Cu3Mo2O9 (Pnma) / r²SCAN+U with independent particles and r²SCAN+U's gap, at 589 nm / birefringence at 589 nm, if that lies below the direct gap: 0.121 / refractive index at 589 nm, if that lies below the direct gap: 2.39
Al2SiS (I-42d) / Boltzmann equation in r²SCAN / share of the lattice thermal conductivity that is tunnelling between modes at 300 K by the Boltzmann equation in r2SCAN: 1.30 % / ratio of the best direction's lattice thermal conductivity to the worst's at 300 K by the Boltzmann equation in r2SCAN: 1.02 / lattice thermal conductivity in its worst direction at 300 K by the Boltzmann equation in r2SCAN: 23.68 W/(m K) / mean width of the phonons, as a share of their frequency, at 300 K by the Boltzmann equation in r2SCAN: 0.85 % / mean lattice thermal conductivity in r2SCAN at 300 K: 23.99 W/(m K)
Tb2Ni3B6 (Cmmm) / DFT (r2SCAN) (remark: 4f levels left out) / calculated band gap: 0.00 eV
RbCuZrTe3 (Cmcm, no. 63) / DFT (r2SCAN) / density: 5.52 g/cm³ / energy above competing phases: -28 meV/atom / cohesive energy: 3.82 eV/atom